Calculated properties

crystal & space group & system & functional & remark & result \\
\hline
CoLaSb$_{2}$(100) surface & No. 129 & 10.9 Å thick film & DFT-HSE06 & - & density of states N(E) averaged over approximately E$_{F}$ ± 0.2 eV 0.256 states/eV per atom; electron spin polarization in an energy window around E$_{F}$ -10.01 %; largest atomic spin magnetic moment 1.918 μB \\
AgAuMg$_{2}$Ba(100) surface & No. 107 & 8.9 Å thick film & DFT (LDA) & - & density of states N(E) averaged over approximately E$_{F}$ ± 0.2 eV 0.553 states/eV per atom \\
Mn$_{5}$VNb$_{4}$ & No. 123 & - & DFT-PBEsol & - & density of states N(E) averaged over approximately E$_{F}$ ± 0.2 eV 0.357 states/eV per atom; Hill shear modulus 96.07 GPa; VRH Young's modulus 254.5 GPa; C$_{11}$ 460.6 GPa; C$_{12}$ 127.0 GPa; C$_{13}$ 135.6 GPa \\
Ag$_{7}$Au$_{3}$(001) surface & No. 12 & 14.3 Å thick film & DFT-r2SCAN & doubtful & density of states N(E) averaged over approximately E$_{F}$ ± 0.2 eV 0.301 states/eV per atom \\
Pd$_{2}$MgSr(11-20) surface & No. 166 & 4.5 Å thick film & r2SCAN+rVV10 & - & density of states N(E) averaged over approximately E$_{F}$ ± 0.2 eV 0.508 states/eV per atom \\
Al$_{2}$Zn$_{3}$Ag$_{3}$(010) surface & No. 12 & 6.9 Å thick film & DFT-r2SCAN & - & density of states N(E) averaged over approximately E$_{F}$ ± 0.2 eV 0.331 states/eV per atom \\
Au$_{6}$RhZr$_{2}$ & No. 12 & - & r2SCAN+SOC & - & density of states N(E) averaged over approximately E$_{F}$ ± 0.2 eV 0.384 states/eV per atom \\
AlCoY$_{2}$(110) surface & No. 123 & 7.2 Å thick film & DFT-r2SCAN & - & density of states N(E) averaged over approximately E$_{F}$ ± 0.2 eV 0.734 states/eV per atom; electron spin polarization in an energy window around E$_{F}$ -2.84 %; largest atomic spin magnetic moment 1.683 μB \\